DFT results

| Formula | Space group | System | Theory | Remark | Result |
|---|---|---|---|---|---|
| Ta2N | P-3m1 | free-standing 3.92 nm thick (0001) film, 24 atomic layers, both faces Ta-terminated and cut 1.26 Å above the next N layer, 300 K, current along [11-20] | PBEsol on rescaled r2SCAN geometries | not checked against measurements | ballistic conductance per width 26.4 G₀/nm; ballistic conductance per cross-sectional area 0.525 ×10¹⁵ S/m²; ratio to the bulk's ballistic conductance per area 0.758; ratio to the bulk's conductivity (at the same constant relaxation time) 0.608 |
| cubic Ir | #225 | Cu_Ir + N_i defect complex, supercell of 108 sites, pair distance 3.20 Å, 2 shared host neighbours, N with 4 neighbouring Ir | RPBE on rescaled r2SCAN geometries | not checked against measurements | binding energy (positive if they attract) 0.091 eV |
| amorphous In-Ga-Zn-O (In:Ga:Zn = 3:1:1) | - | Zn atom (neighbours O at 2.11, 2.14, 2.15, 2.23 and 2.26 Å; H at 1.80 Å; nearest metal Zn at 3.10 Å; 1.8 Å from the defect) at an O vacancy holding one H (charge -1; as H on metal; the missing O was bonded to 2 In, 1 Ga and 1 Zn; nearest metals Zn at 2.0 Å, Ga at 2.1 Å, In at 2.3 Å, In at 2.5 Å and In at 3.2 Å) | r²SCAN | not checked against measurements; a learned potential made the glass; it may ionize in a larger cell; metals trap two of the electrons, and in HSE06 such forms are almost never as stable as charge +1; without the cell's charged background, about 0.2 eV higher per unit of positive charge; with the core hole its sign may differ | initial-state Zn 1s binding-energy shift (relative to its element's mean in the defect-free film) 0.13 eV; initial-state Zn 1s binding-energy shift (relative to the same atom without the defect) 0.08 eV |
| hydroxylated monoclinic HfO$_2$($\bar{1}$11) surface bearing 2.3 terminal OH and 2.3 bridging OH per nm² | - | reaction O-H* + O-AlMe2* → (O)2AlMe* + CH4 (later ligand exchange; following O-H* + AlMe3 → O-AlMe2* + CH4; the grafted Al is bonded to one O and one OH of the surface), calculated in a cell of 1.31 square nanometers | r2SCAN+rVV10 | - | highest occupied level of the slab (before the step, relative to vacuum) -6.57 eV; lowest unoccupied level of the slab (before the step, relative to vacuum) -2.20 eV; change in the cell's outward dipole (at the transition state, from the surface before the step) 0.11 e Å |
| rutile SnO2 | P42/mnm | Al on Sn's site next to In on Sn's site, charge -1, spin 1/2, about Cs symmetry, nucleus: Sn with 6 O at 2.01 to 2.18 Å, 2.18 Å from the atom with the most spin | PBEsol on HSE06 geometries | - | net spin on the atom (in its Voronoi cell) -0.006 electrons |
| anatase TiO$_2$ | #141 | vacancy on the titanium sublattice (V$_{\mathrm{Ti}}$), spin state with total moment 1 μB for defect charge -1 and 0 μB for defect charge -2, metastable form of the defect at charge -2 | HISS | one charge is never the lowest (negative U); such barriers missed their lab check, and real ones can be far lower | classical capture barrier from the configuration-coordinate curves (electron capture at charge -1) 0.00 eV; Marcus capture barrier (electron capture at charge -1) 0.00 eV |
| H-passivated Si(111) slab, one H per top Si atom, with 3.5 H per square nanometre adsorbed on it | - | removal of one surface atom as SiH4(g), simulation cell with a 1.15 nm² cross-section parallel to the surface | HSE06//r2SCAN+rVV10 | not checked against measurements; a rebuilt layer, which a real surface needn't reach; an upper bound | removal energy (at the easiest site found, with any ligands taken from the surface) 1.92 eV |
| Ti | P63/mmc | La migration by the vacancy mechanism, on Ti's site, paired with a vacancy of Ti | PBEsol on r2SCAN geometries | the same calculation in r2SCAN missed its lab check on differences between solutes | activation energy of diffusion with equilibrium vacancies 2.30 eV; activation energy of diffusion at a fixed vacancy concentration 0.08 eV |
| indium zinc oxide (amorphous, 1 In per 5 Zn) | - | O atom (bonded to 1 In and 3 Zn; to 4 Zn without the defect; 1.91 Å from the defect) at interstitial H (charge -1; as a hydroxyl; nearest metals Zn at 2.3 Å, Zn at 2.3 Å, Zn at 2.6 Å, In at 2.6 Å and In at 2.6 Å) | HSE06 on r2SCAN geometries | such values missed their lab check; a learned potential made the glass; metals trap two of the electrons, and in HSE06 such forms are almost never as stable as charge +1 | quadrupole coupling C_Q of ¹⁷O -2.31 MHz |
| reaction CHCCHCHO* + O* → CHCCHCO* + OH* on the Rh(100) surface | - | - | RPBE//rev-vdW-DF2 | - | activation barrier from the separately adsorbed reactants 1.31 eV |
| amorphous InGaZnO$_4$ slab bearing 6.9 OH per square nanometer of surface | - | band of the antisymmetric Zn-O stretch of O bonded to Al and two Zn (mixed with the skeletal bend at Al bonded to two Cl and two O; one mode per cell) at the reacting site before the step O-AlCl2* + H2O → O-AlCl(OH)* + HCl (earlier: AlCl3 monomer binds at O-H and loses Cl as HCl), cell covering 1.2 square nanometres | r2SCAN+rVV10 | such values missed their lab check in r2SCAN+rVV10; one small patch, and a learned potential made the glass | harmonic wavenumber 474 cm-1; harmonic wavenumber with D in place of H 472 cm-1 |
| HfZrO4 | Pc | Sc on Hf's site next to Y on Zr's site, an ordered alloy, in its lowest form at each charge | HSE | not checked against measurements | relaxation volume (charge 0) 10.8 Å³; slope of the formation energy with tensile biaxial strain in the (001) plane (charge 0) -140 meV/%; slope of the formation energy with tensile strain under uniaxial stress along [100] (charge 0) -1 meV/% |
| transition state of the gas-phase ligand exchange Mo((CH3)3CN)2Cl2 + Si2H6 → MoH((CH3)3CN)2Cl + SiH3SiH2Cl | - | singlet reaction channel | ωB97X-D3(BJ) | - | Mo-Cl distance (breaking bond) 2.53 Å; Mo-Cl Mayer bond order (breaking bond) 0.51; Si-H distance (breaking bond) 1.68 Å; Si-H Mayer bond order (breaking bond) 0.44; Mo-H distance (forming bond) 1.78 Å; Mo-H Mayer bond order (forming bond) 0.41 |
| H-terminated 4H-SiC(000$\bar{1}$) (one H per top C atom) after adsorption of 3.1 HCl per nm² | - | reaction HCl(g) → HCl(surface, split or whole), simulation cell with a 0.98 nm² cross-section parallel to the surface | HSE06//r2SCAN+rVV10 | r2SCAN+rVV10 missed its lab check on metals; a rebuilt layer, which a real surface needn't reach; on the hexagonally stacked one of this polytype's two terraces | mean reaction energy (from zero up to this coverage) -0.48 eV; mean reaction energy (from 2.0 per nm² up to this coverage) -1.06 eV |
| wurtzite AlN | - | manganese dopant on an aluminum site (Mn$_{\mathrm{Al}}$), charge -1, spin 5/2, about C3v symmetry, nucleus: N with 3 Al at 1.84 to 1.85 Å and 1 Mn at 2.06 Å, 2.06 Å from the atom with the most spin, mean of 3 alike | HSE | - | isotropic ¹⁴N hyperfine coupling a 0.73 MHz; axial ¹⁴N hyperfine coupling b (A∥ = a + 2b) 0.22 MHz; quadrupole coupling eQVzz/h of ¹⁴N 0.15 MHz; field-gradient asymmetry η 0.81; net spin on the atom (in its Voronoi cell) 0.069 electrons; net s spin on the atom (in its PAW sphere) 0.001 electrons |
| substitutional S at the Ir site of the Σ5 (310)[001] symmetric tilt grain boundary in CsCl-type IrAl | - | area per solute atom of 0.85 nm² | GGA-PBEsol | not checked against measurements; the solute relaxes over 1 Å off that site | segregation energy from a substitutional site in bulk IrAl (negative if bound) (most stable site) -1.69 eV |
| (0001)-oriented β-Si$_3$N$_4$ with 6.0 NH$_2$ and 6.0 NH surface species per nm² | - | band of the Si-N stretch of NH2 bonded to Si (mixed with the motion of the slab's own bonds; 7 modes per cell) at the reacting site before the step N-H* + MoF6 → N-MoF5* + HF, cell covering 1.5 square nanometres | r2SCAN+rVV10 | such values missed their lab check in r2SCAN+rVV10; other bonds also changed, which the equation doesn't show | harmonic wavenumber (intensity-weighted mean) 835 cm-1; harmonic wavenumber with D in place of H 790 cm-1 |
| polar orthorhombic (Pca21) Hf0.5Zr0.5O2 with Al on 6.25% of the cation sites and compensating vacancies on 1.56% of the O sites | - | (001) film at +1% biaxial strain, one quasi-random Hf15Zr15Al2O63 cell, uniform polarization reversal through the tetragonal structure | HSE06 on r2SCAN+rVV10 geometries | not checked against measurements; the tetragonal structure is distorted | switching barrier 36.3 meV per formula unit |
| bare Cu2O(111) | - | etch step Br2(g) → 2 Br (each on 1 Cu), with the surface's Cu-Cu formed, and Cu-Cu and Cu-Cu parted (Br2 breaking its Br-Br bond), 1.24 nm² cell | r2SCAN+rVV10 | not checked against measurements; no saddle was found; the surface is metastable, as it has a lower form | activation barrier (from the start of the path) 0.00 eV |
| Ge–O bond cleavage in Ge(OGeH$_3$)$_2$(OH)-OGeH$_3$ (a cluster model of GeO$_2$) by H$_3$PO$_4$ in aqueous solution | - | 3 extra explicit H2O, [etchant] = 1 M, associative pathway | LC-ωPBE-D3(BJ)/SMD//B3LYP-D4 | this method missed its lab check | Gibbs energy of the product complex relative to the separated reactants (25 °C) 16.4 kJ/mol |
| pristine Hf–O bond near the a-HfO$_2$/a-SiO$_2$ interface (structural model 2) | - | 0.9 Å into the amorphous HfO2 from interface 1, total charge 0, reaction: among the atoms of Hf-O + H2, a step that breaks Hf-O and H-H and forms Hf-O, Hf-H, Hf-O and O-H | r2SCAN + transition-state theory with a kT/h prefactor | one path at one site in one model; a more direct path may be much lower; may include a change elsewhere in the stack; not checked against measurements | log10 of the zero-point-corrected forward rate per second (at 125 °C) 4.9; log10 of the zero-point-corrected forward rate per second (at 400 °C) 8.4 |
| GaAlAs$_2$ (P-4m2) doped with beryllium to 6.8×10²⁰ cm⁻³ (6.25% of the aluminum sites) | - | ordered alloy phase, periodic dopants in the neutral charge state, undoped r2SCAN lattice vectors, spin-orbit effects omitted | TASK on r2SCAN geometries | the same calculation in HSE06 missed its lab check | optical effective mass along c (undoped host with as many holes in rigid bands) 0.475 m_e; optical effective mass perpendicular to c (undoped host with as many holes in rigid bands) 0.480 m_e |
| gallium zinc oxide (amorphous, 1 Ga per 5 Zn) | - | Zn atom (bonded to 3 O and 1 H; to 4 O without the defect; 1.68 Å from the defect) at an O vacancy with one H 2.1 Å away (charge -1; as H on metal; the missing O was bonded to 1 Ga and 2 Zn; the metals nearest to the vacant site are Ga at 1.4 Å, Zn at 1.7 Å, Zn at 1.7 Å, Zn at 2.9 Å and Ga at 3.2 Å) | r²SCAN | such values missed their lab check; a learned potential made the glass; metals trap two of the electrons, and in HSE06 such forms are almost never as stable as charge +1; the sign means little, as η is near 1 | quadrupole coupling C_Q of ⁶⁷Zn -20.8 MHz; field-gradient asymmetry η 0.98 |
| the gas-phase protolysis PtF6 + HI → PtF5I + HF | - | - | ωB97X-D3(BJ) | - | Pt-I distance (new bond in the first product) 2.60 Å; Pt-I Mayer bond order (new bond in the first product) 0.60; Hirshfeld charge on the Pt in the first product 0.81 e; H-F distance (new bond in the second product) 0.93 Å; H-F Mayer bond order (new bond in the second product) 0.97 |